Simulation summary

| Formula | Symmetry | Case | Functional | Remark | Formation energy [eV] |
|---|---|---|---|---|---|
| Zn8SSeTe6 | #25 | neutral V_Te center (site 1 of 3), 32-atom cell, μi = μi(pure element) | HSE06 hybrid DFT | doubtful: it includes the strain energy of another functional's geometry | 3.3 |
| La2RhNi8Al | Cmmm | neutral La vacancy, 36-atom cell, from the pure elements | r2SCAN meta-GGA | - | 4.7 |
| WPt14Pd | #123 | neutral V_Pt center (site 4 of 5), 32-atom cell, μi = μi(pure element) | PET-OMat-S (machine-learned potential) | - | 1.0 |
| Ba2CN2I2 | #12 | neutral C_I center, 28-atom cell, μi = μi(pure element) | DFT-LDA | doubtful: it includes the strain energy of another functional's geometry | 8.7 |
| CaNi2Ga | #194 | neutral V_Ni center, 32-atom cell, μi = μi(pure element) | WC | doubtful: it includes the strain energy of another functional's geometry | 0.8 |
| Hf4Ti2Al3C3 | #15 | neutral V_C center (site 1 of 2), 24-atom cell, μi = μi(pure element) | DFT (PBEsol) | - | 3.2 |
| YSc6InN8 | #123 | neutral V_Sc center (site 3 of 3), 32-atom cell, μi = μi(pure element) | r2SCAN meta-GGA | - | 9.9 |
| In2AlAs3 | #164 | neutral O_i center, 24-atom cell, μi = μi(pure element) | DFT (PBEsol) | - | -2.0 |
| Pt4Pd3Ni | #12 | neutral Ni_Pd center (next to 2 Ni, 2 Pd and 8 Pt), 32-atom cell, μi = μi(pure element) | DFT (PBEsol) | - | 0.0 |
| Sc2ZrCoCu2Al3 | #38 | neutral V_Sc center, 36-atom cell, μi = μi(pure element) | HSE06 hybrid DFT | doubtful: it includes the strain energy of another functional's geometry | 3.6 |
| Mg3Y3PtSi2 | P-62m | neutral Si interstitial, 27-atom cell, from the pure elements | r2SCAN+D3(BJ) | doubtful: it includes the strain energy of another functional's geometry | 2.0 |
| InGa4NAs4 | #160 | neutral V_Ga center (site 1 of 4), 40-atom cell, μi = μi(pure element) | DFT-LDA | doubtful: it includes the strain energy of another functional's geometry | 3.0 |
| Sc10Ga3Sb3 | #189 | neutral Sc_Sb center, 32-atom cell, μi = μi(pure element) | DFT-LDA | doubtful: it includes the strain energy of another functional's geometry | 3.7 |
| SrAu10Zn2 | #2 | neutral V_Au center (site 3 of 6), 26-atom cell, μi = μi(pure element) | PET-OMat-S (machine-learned potential) | - | 0.6 |
| Pt2Pd4GeSi2 | #1 | neutral Ge_Si center (site 2 of 2), 27-atom cell, μi = μi(pure element) | r2SCAN+D3(BJ)+SOC | doubtful: it includes the strain energy of another functional's geometry | 0.8 |
| Pd5Au2Cu | #55 | neutral V_Cu center, 32-atom cell, μi = μi(pure element) | HSE06 hybrid DFT | doubtful: it includes the strain energy of another functional's geometry | 1.5 |
| Sr2Ag4SnGe3 | #115 | neutral Ge_Ag center (site 3 of 3), 30-atom cell, μi = μi(pure element) | r2SCAN meta-GGA | doubtful | 0.1 |
| Sc7AlN8 | #10 | neutral V_Sc center (site 1 of 5), 32-atom cell, μi = μi(pure element) | DFT (PBEsol) | doubtful | 9.5 |
| Pt4Pd5Ge4 | #2 | neutral V_Ge center, 26-atom cell, μi = μi(pure element) | PET-OMat-S (machine-learned potential) | - | 1.7 |
| TiNbCN | #187 | neutral N_C center (next to 4 Nb and 1 Ti), 36-atom cell, μi = μi(pure element) | HSE06 hybrid DFT | doubtful: it includes the strain energy of another functional's geometry | -1.2 |
| SrAg2GaGe | I4mm | neutral Ge interstitial, 25-atom cell, from the pure elements | r2SCAN meta-GGA | - | 1.8 |
| Nb15Ru | Pm-3m | neutral Nb vacancy (site 2 of 4), 32-atom cell, Nb-rich | TM | doubtful: it includes the strain energy of another functional's geometry | 2.6 |
| Ga2Si2O7 | C2/m | neutral Si-on-Ga antisite, 33-atom cell, from the pure elements | PET-MAD-S 1.6+D3(BJ) (machine-learned potential) | - | -1.2 |
| Cu3VSe2Te2 | #35 | neutral Cu_Te center, 32-atom cell, μi = μi(pure element) | HSE06 hybrid DFT | doubtful: it includes the strain energy of another functional's geometry | 2.9 |
| Ti3Ga2N | #213 | neutral V_N center, 24-atom cell, μi = μi(pure element) | vdW-DF | doubtful: it includes the strain energy of another functional's geometry | 4.5 |
| In3S4 | #2 | neutral V_S center (4-fold site), 35-atom simulation cell, In-rich chemical potentials | HSE06 hybrid DFT | doubtful: it includes the strain energy of another functional's geometry | 0.4 |
| VSnS3Te | #156 | neutral S_i center, 24-atom cell, μi = μi(pure element) | rVV10 | - | 1.6 |
| Cd2SSe | #122 | neutral Se_S center, 40-atom cell, μi = μi(pure element) | DFT-LDA | - | 0.3 |
| Ni12P5 | #2 | neutral Ni_P center (10-fold site), 34-atom simulation cell, P-rich chemical potentials | DFT-LDA | doubtful: it includes the strain energy of another functional's geometry | 3.4 |
| Pd4Au3Al | #139 | neutral V_Au center (next to 4 Au and 8 Pd), 32-atom cell, μi = μi(pure element) | r2SCAN+SOC | doubtful: it includes the strain energy of another functional's geometry | 1.4 |
| MgCd3Se4 | P3m1 | neutral Cd vacancy (site 2 of 3), 32-atom cell, from the pure elements | DFT-LDA | doubtful: it includes the strain energy of another functional's geometry | 3.7 |
| K2UO4 (potassium uranate) | #139 | neutral V_O center (2-fold site), 35-atom cell, μi = μi(pure element) | HSE06 hybrid DFT | doubtful: it includes the strain energy of another functional's geometry | 4.6 |